Computed values

* Au2Cu in P-3m1, neutral Au vacancy, 27 atoms per supercell: PBEsol (remark: doubtful) density of states within about 0.4 eV of the Fermi energy 0.324 states/eV per atom
* TiMo3S4Te4 in P3m1: PBE+D3(BJ) density of states within about 0.4 eV of the Fermi energy 0.376 states/eV per atom